In experiments on Ti2O3 (R-3c), the formation enthalpy is -1570 kJ/mol (298 K).
Q: What does HSEsol give for corundum-type titanium(III) oxide?
A: The formation energy per atom is -3.15 eV atom⁻¹.

Q: What does r2SCAN meta-GGA give for Li2ScSiN3 in No. 12?
A: The formation energy per atom is -1.23 eV atom⁻¹.

As measured, CaMgSiO4 (Pnma) has a formation enthalpy of -528.7 kcal/mol (monticellite, single crystal, 298 K).
Q: What does r2SCAN meta-GGA give for monticellite (calcium magnesium orthosilicate) in No. 62?
A: The formation energy per atom is -3.23 eV atom⁻¹.

Q: What does r2SCAN meta-GGA give for antiperovskite Sr3PbO in No. 221?
A: The formation energy per atom is -1.67 eV atom⁻¹.

Task: estimate the r2SCAN+rVV10 result for CsBiO3 in No. 227.
Answer: formation energy per atom -1.25 eV atom⁻¹

Q: What does GGA-PBEsol give for Sr2Pt2Al in No. 71?
A: The formation energy per atom is -0.84 eV atom⁻¹.

Task: estimate the r2SCAN meta-GGA result for Hf4PbB7 in P-6m2.
Answer: formation energy per atom -0.92 eV atom⁻¹

Q: What does r2SCAN+rVV10 give for BiSbS3 in No. 160?
A: The formation energy per atom is -0.33 eV atom⁻¹.

As measured, As2Te3 (monoclinic, C2/m) has a formation enthalpy of -0.0781 eV/atom (298.15 K).
Q: What does r2SCAN+D4 give for arsenic telluride (As2Te3) in No. 11?
A: The formation energy per atom is 0.00 eV atom⁻¹.

Task: estimate the r2SCAN+U result for HgFe16Ge7O32 in Cm.
Answer: formation energy per atom -1.65 eV atom⁻¹

Q: What does HSE06 hybrid DFT give for ordered BaSr1.5Ca0.5B2O6 in No. 10?
A: The formation energy per atom is -2.92 eV atom⁻¹.

Task: estimate the r2SCAN meta-GGA result for La12Ru36Si23N in P-6m2.
Answer: formation energy per atom -0.65 eV atom⁻¹